First-principles data

triclinic C₁₇H₁₂ClN₃O₅ in P-1, #2; r²SCAN+rVV10; d_NN(C–C): 1.36 Å; minimum C–Cl interatomic distance: 1.74 Å
tetragonal LaY₃Ag₄ in P4/mmm, #123; DFT (r2SCAN); minimum Y–Ag interatomic distance: 3.12 Å; minimum La–Ag interatomic distance: 3.25 Å
tetragonal Mg₉In₂Bi in P4/mmm, #123; DFT (r2SCAN); minimum Mg–In interatomic distance: 3.13 Å; d_NN(Mg–Mg): 3.13 Å; minimum Mg–Bi interatomic distance: 3.18 Å
tetragonal AgCuAsS₄ in I-4, #82; DFT (r2SCAN); minimum As–S interatomic distance: 2.19 Å; minimum Cu–S interatomic distance: 2.26 Å; minimum Ag–S interatomic distance: 2.52 Å
tetragonal SrRh₄P₃ in P4/mmm, #123; DFT (r2SCAN); minimum Rh–P interatomic distance: 2.32 Å; minimum Sr–P interatomic distance: 3.25 Å
monoclinic C₆H₃KN₂O₄ in Cc, #9; r²SCAN+rVV10; minimum C–H interatomic distance: 1.08 Å; minimum O–H interatomic distance: 1.17 Å; minimum C–O interatomic distance: 1.23 Å; minimum C–N interatomic distance: 1.33 Å; minimum K–O interatomic distance: 2.67 Å
triclinic C₁₂H₁₇ClN₄O in P-1, #2; r²SCAN+rVV10; minimum H–N interatomic distance: 1.02 Å; minimum C–H interatomic distance: 1.09 Å; minimum C–O interatomic distance: 1.23 Å; minimum C–N interatomic distance: 1.30 Å; d_NN(C–C): 1.41 Å; minimum C–Cl interatomic distance: 1.75 Å
SrRh6GeAs3 in P-6m2; DFT (r2SCAN); minimum Rh–As interatomic distance: 2.47 Å; minimum Rh–Ge interatomic distance: 2.52 Å; minimum Sr–As interatomic distance: 3.07 Å
monoclinic C₈H₆Cu₂I₂N₂ in P2₁/c, #14; r²SCAN+rVV10; minimum C–H interatomic distance: 1.08 Å; minimum C–N interatomic distance: 1.32 Å; minimum Cu–N interatomic distance: 1.98 Å; minimum Cu–I interatomic distance: 2.59 Å
trigonal WMoTeSeS₂ in P3m1, #156; r²SCAN+rVV10; minimum Mo–S interatomic distance: 2.43 Å; minimum W–S interatomic distance: 2.43 Å; minimum Mo–Se interatomic distance: 2.52 Å; minimum W–Te interatomic distance: 2.69 Å
Cu2Cd Laves phase in P63/mmc; DFT (r2SCAN); d_NN(Cu–Cu): 2.46 Å; minimum Cu–Cd interatomic distance: 2.87 Å
tetragonal LaPd₄Au₂ in I4/mmm, #139; DFT (r2SCAN); d_NN(Pd–Pd): 2.74 Å; d_NN(Au–Au): 2.75 Å; minimum La–Pd interatomic distance: 2.89 Å
SrPd2SnAs in P4/nmm; DFT (r2SCAN); minimum Pd–As interatomic distance: 2.56 Å; minimum Pd–Sn interatomic distance: 2.66 Å; minimum Sr–As interatomic distance: 3.31 Å
orthorhombic Tb₈CrTe₁₃Cl in Cmc2₁, #36; r²SCAN+rVV10; minimum Cr–Te interatomic distance: 2.69 Å; minimum Tb–Cl interatomic distance: 2.79 Å; minimum Tb–Te interatomic distance: 3.06 Å
triclinic Ni₃Pd₂Pt₆ in P-1, #2; DFT (r2SCAN); minimum Ni–Pd interatomic distance: 2.65 Å; d_NN(Pt–Pt): 2.66 Å; minimum Ni–Pt interatomic distance: 2.67 Å
trigonal CsPuAu₂Sb₂ in P-3m1, #164; r²SCAN+rVV10; minimum Au–Sb interatomic distance: 2.71 Å; minimum Pu–Au interatomic distance: 3.19 Å; minimum Cs–Sb interatomic distance: 3.88 Å